Calculated properties

Na2AcYTeS3 (Pm) / r2SCAN / average nearest-neighbor distance around S (CN = 6) 2.981 Å / average nearest-neighbor distance around Te (CN = 6) 3.156 Å
Mg2Cd2Sn2Se5S (Cm) / HSE06 / average nearest-neighbor distance around S (CN = 6) 2.744 Å / average nearest-neighbor distance around Se (CN = 6) 2.879 Å
Ba2Ca4Se5S (C2, no. 5) / r2SCAN / average nearest-neighbor distance around S (CN = 6) 3.038 Å / average nearest-neighbor distance around Se (CN = 6) 3.095 Å
CaPb4Se3S2 (Cm, no. 8) / r2SCAN / average nearest-neighbor distance around S (CN = 6) 2.997 Å / average nearest-neighbor distance around Se (CN = 6) 3.052 Å